DFT results

excess Mo atom in non-crystalline TeO₂, charge state +2, ground-state site in each structural model, averaged over models by r2SCAN (remark: a learned potential made the glass) → QB(Mo) 2.84 e, total spin moment M_tot 0.0 Bohr magnetons
pristine Mo(110), surface Mo atom (bonded to 10 Mo, and to N and Mo of the adsorbate; 0.1 Å above the adsorbate-free surface's top heavy atom; one of 2 alike) beside intact adsorbed Mo(NMe2)4, surface coverage 0.89 nm⁻² by r2SCAN on r2SCAN+rVV10 geometries (remark: partly dissociated, with a bond stretched by over 18%) → ground-state QTAIM charge of Mo 0.25 e, Bader charge on Mo in the core-hole state, including the charge of the hole -0.22 e, range of initial-state Mo 3d5/2 core-level shifts among like atoms (max − min) 0.14 eV
excess Mo atom in non-crystalline ZrO₂, charge state +5, ground-state site in each structural model, averaged over models by r2SCAN (remark: a learned potential made the glass) → QB(Mo) 2.56 e, total spin moment M_tot 1 Bohr magnetons
ScAl [No. 221], vacancy-assisted Mo migration, from substitutional Mo on the Sc sublattice plus an Sc vacancy, the most stable pair having Mo on an Al site by r2SCAN → QTAIM (Bader) net atomic charge of Mo at the saddle point -1.43 e, magnetic moment of Mo at the transition state 1.14 Bohr magnetons, relaxation volume at the saddle point -10.7 Å³, shortest Mo-Al interatomic distance at the saddle point 2.56 Å
HfC [No. 225], interstitial Mo (Moᵢ) diffusion by r2SCAN → QTAIM (Bader) net atomic charge of Mo at the saddle point 0.81 e, magnetic moment of Mo at the transition state 0 Bohr magnetons, relaxation volume at the saddle point 26.9 Å³, shortest Mo-C interatomic distance at the saddle point 1.94 Å, shortest Mo-Hf interatomic distance at the saddle point 2.24 Å